DFT results

According to RPBE on rescaled r²SCAN geometries, an extra F atom in amorphous Ta4N5 (mean over cells, without zero-point energy) (remark: not checked against measurements; a most stable site has a host atom moved to another place, and a lower one may have been missed; a learned potential made the glass) has an incorporation energy per atom at the most stable site (F2 gas reference) of -3.64 eV. At the r2SCAN meta-GGA level, one hydrogen atom introduced into the amorphous Cu50Zr50 structure (in one cell, at the most stable site, with nearby atoms Zr 2.02, Zr 2.05, Zr 2.07, Zr 2.08 Å away, without zero-point energy) (remark: this method missed its lab check on diffusion barriers; a learned potential made the glass) shows an incorporation energy per atom at the most stable site (H2 gas reference) of -0.93 eV.